## α-SnO, C_O, 1 in 16
OFR2 results
remark: doubtful: the average over energy may be far from the value at the Fermi level itself, and can even change the other way
density of states within about 0.4 eV of the Fermi level: 0.116 states/eV per atom

## hP12-WB2 (P63/mmc)
GGA-PBEsol results
density of states within about 0.4 eV of the Fermi level: 0.264 states/eV per atom

## VWGeSi3 (Amm2)
SCAN results
density of states within about 0.4 eV of the Fermi level: 0.321 states/eV per atom

## TaSe2 (P-6m2, hexagonal), Ga_Ta (site 1 of 3), 25% Ga
BEEF-vdW results
density of states within about 0.4 eV of the Fermi level: 0.646 states/eV per atom

## Sr2MgRhO6 (R-3, rhombohedral), Na_Sr, 1 in 6
r²SCAN results
remark: not the ground state
density of states within about 0.4 eV of the Fermi level: 0.339 states/eV per atom
spin polarisation near the Fermi level: -40.21 %
net spin moment of the cell: 9.996 μB
largest spin moment on one atom: 1.338 μB

## La2NiGa8 (Cmmm, orthorhombic), Sc_La, 1 in 6
mBEEF results
density of states within about 0.4 eV of the Fermi level: 0.400 states/eV per atom

## Rb2NaHgF6 (Fm-3m, cubic)
rev-vdW-DF2 results
remark: doubtful: the cells may differ in a second way, such as a distortion that only some of them made, so their differences needn't come from the stated change
density of states within about 0.4 eV of the Fermi level: 0.497 states/eV per atom

## Zr4Zn2In5 (P2/m, monoclinic), Vac_Zr (q = 0) (13-fold site), 33-atom cell
GGA-PBEsol results
density of states within about 0.4 eV of the Fermi level: 0.547 states/eV per atom

## InAuCuBi (P3m1, trigonal), Vac_Au (q = 0), 36-atom cell
HSE results
density of states within about 0.4 eV of the Fermi level: 0.326 states/eV per atom

## A15 Nb3Al (Pm-3n), Pd substituting for Al, 1 in 16
GGA-PBEsol results
density of states within about 0.4 eV of the Fermi level: 1.200 states/eV per atom

## Ca6YSe8 (I4/mmm, tetragonal)
HSE results
density of states within about 0.4 eV of the Fermi level: 0.358 states/eV per atom

## Ti3W3Al2C4 (P3m1, trigonal)
r2SCAN+SOC results
density of states within about 0.4 eV of the Fermi level: 0.446 states/eV per atom

## Pt12HfIn7 (P3m1, trigonal), far pair
GGA-PBEsol results
density of states within about 0.4 eV of the Fermi level: 0.254 states/eV per atom

## Cu7Zn (Fm-3m, cubic), Zn_Cu (q = 0) (next to 10 Cu and 2 Zn), 32-atom cell
HSE results
density of states within about 0.4 eV of the Fermi level: 0.216 states/eV per atom

## ScPtGa (Pnma, orthorhombic), Ti_Sc, 1 in 8
WC results
density of states within about 0.4 eV of the Fermi level: 0.532 states/eV per atom

## Ti3V2CN4 (I4mm)
optB88-vdW results
density of states within about 0.4 eV of the Fermi level: 0.523 states/eV per atom